Computed values

formula	symmetry	functional	result
Sc3CuZn3Si2	P-62m	SevenNet-l3i5 (machine-learned potential)	Hill-averaged shear modulus GH 38.72 GPa; aggregate Young's modulus Y (VRH) 103.2 GPa; elastic tensor component C11 137.8 GPa; elastic tensor component C12 73.78 GPa; elastic tensor component C13 87.87 GPa; elastic tensor component C33 159.6 GPa
ZrTiNi2Ge2	R3m	MACE-MPA-0 (machine-learned potential)	Hill-averaged shear modulus GH 67.47 GPa; aggregate Young's modulus Y (VRH) 174.8 GPa; elastic tensor component C11 235.0 GPa; elastic tensor component C12 92.20 GPa; elastic tensor component C13 95.06 GPa; elastic tensor component C33 247.5 GPa
MgRh4Ge6	#121	PET-OMAD-S (machine-learned potential)	Hill-averaged shear modulus GH 55.67 GPa; aggregate Young's modulus Y (VRH) 147.5 GPa; elastic tensor component C11 228.9 GPa; elastic tensor component C12 91.67 GPa; elastic tensor component C13 93.58 GPa; elastic tensor component C33 247.5 GPa
Ag3Cu7	#99	MEAM (force field)	Hill-averaged shear modulus GH 53.27 GPa; aggregate Young's modulus Y (VRH) 141.3 GPa; elastic tensor component C11 217.3 GPa; elastic tensor component C12 85.17 GPa; elastic tensor component C13 115.5 GPa; elastic tensor component C33 157.7 GPa
TaNb2C2	#166	PET-OMat-S (machine-learned potential)	Hill-averaged shear modulus GH 118.8 GPa; aggregate Young's modulus Y (VRH) 306.4 GPa; elastic tensor component C11 436.7 GPa; elastic tensor component C12 124.0 GPa; elastic tensor component C13 161.9 GPa; elastic tensor component C33 416.9 GPa
Cs2SeO3 (cesium selenite)	#164	SevenNet-l3i5 (machine-learned potential)	Hill-averaged shear modulus GH 6.79 GPa; aggregate Young's modulus Y (VRH) 18.34 GPa; elastic tensor component C11 34.52 GPa; elastic tensor component C12 17.94 GPa; elastic tensor component C13 14.12 GPa; elastic tensor component C33 26.71 GPa
ordered TiMo0.5W0.5Co3Pt3	#121	EAM (force field)	Hill-averaged shear modulus GH 59.73 GPa; aggregate Young's modulus Y (VRH) 164.1 GPa; highest Γ-point phonon frequency of the simulation cell 284.0 cm⁻¹; mixing enthalpy with respect to P-4m2 TiMoCo3Pt3 and P-4m2 TiWCo3Pt3 -0.989 meV/atom; νH 0.373; longitudinal wave speed cL in a polycrystal 4.577 km/s
Fe4Rh5Zn	P4/mmm	PET-OMat-S (machine-learned potential)	Hill-averaged shear modulus GH 69.91 GPa; aggregate Young's modulus Y (VRH) 185.9 GPa; elastic tensor component C11 230.7 GPa; elastic tensor component C12 160.4 GPa; elastic tensor component C13 155.7 GPa; elastic tensor component C33 234.2 GPa